Simulation summary

CaFeF5 (space group P21/c) was studied in r²SCAN+U, where its magnetic moment equals 0.0 μ_B/atom.
GdLa<sub>2</sub>O<sub>3</sub> (space group P-3m1, trigonal) was studied in r2SCAN, where its magnetic moment equals 0.0 μ_B/atom.
Within r2SCAN, La2IrGe (space group P21/m) is found to have a magnetic moment of 0.0 μ_B/atom.
Within r2SCAN, H<sub>6</sub>KRuY (space group F-43m, cubic) is found to have a magnetic moment of 0.0 μ_B/atom.